Simulation summary

crystal  system  theory  remark  Bader charge of Al (ground state) [e]  Bader charge of Al (with the core hole, counting its charge) [e]
am-Al₂O₃ with a surface OH concentration of 7.2 per nm²  surface Al atom (bonded to 4 O; 2.9 Å below the adsorbate-free surface's top heavy atom) beside reacted CF2 (turned into CH2F2O (with H2O from the slab, with no bond to the surface)), coverage 0.90 per nm²  r²SCAN on r²SCAN+rVV10 geometries  one small patch, and a learned potential made the glass; the surface is metastable, as it has a lower form; other products may be lower  2.48  2.94